Formula & Case & Theory & B-H bond length (bond that breaks during the reaction) [Å] & Mayer bond order of the B–H bond broken in the reaction & Mo-H internuclear distance for the bond formed in going from reactants to products [Å] & Mayer bond order for the molybdenum–hydrogen bond established in the course of the reaction & B-N internuclear distance for the bond formed in going from reactants to products [Å] & Mayer bond order for the boron–nitrogen bond established in the course of the reaction \\
\hline
intermediate of the gas-phase addition Mo((CH3)3CN)2(N(CH3)2)2 + BH3 → MoH(BH2NC(CH3)3)((CH3)3CN)(N(CH3)2)2 & singlet, with both the old and the new bonds & ωB97X-D3(BJ) & 1.25 & 0.72 & 2.13 & 0.25 & 1.56 & 0.70 \\